{"formula": "Mo₃VS₄Se₄", "sg": "#156", "xc": "PBE+D3(BJ)", "near-Fermi-level density of states (DOS, window half-width ≈ 0.4 eV) [states/eV per atom]": 0.142, "spin polarization near the Fermi level [%]": -19.50, "largest atomic spin magnetic moment [μB]": 0.750}
{"formula": "B2 MnAu", "sg": "Pm-3m", "xc": "LDA", "near-Fermi-level density of states (DOS, window half-width ≈ 0.4 eV) [states/eV per atom]": 0.642, "largest atomic spin magnetic moment [μB]": 3.663, "lab value": "MnAu (distorted CsCl type, P4/mmm): ordered moment 3.5 μB (for Mn)"}